PBEsol predicts that a two-dimensional crystal of ordered InSbTe2.5Se0.5 has a mixing energy relative to isostructural InSbTe3 and InSbSe3 sheets of 16.84 meV atom⁻¹.
MACE-MPA-0 (machine-learned potential) gives a two-dimensional crystal of ordered InSbTe1.5Se1.5 a mixing energy relative to isostructural InSbTe3 and InSbSe3 sheets of 17.75 meV atom⁻¹.